compound; case; functional; remark; free-surface segregation energy from an interstitial site in bulk CoSi (negative if bound) (solute on the CoSi fracture surface) [eV]
interstitial N at the B20 CoSi(001)/Ti-terminated TiN(111) interface; 1.15 nm² of interface per solute atom, surface cell ratio 6:15, relative rotation 0°, residual TiN strain 1.5% / -2.4%; r2SCAN meta-GGA; "not checked against measurements; an idealized interface, with no sites tried inside the TiN; the host has moments that may be an artifact; the interface was relaxed in a higher electronic state; the conductor would break within itself first"; -3.16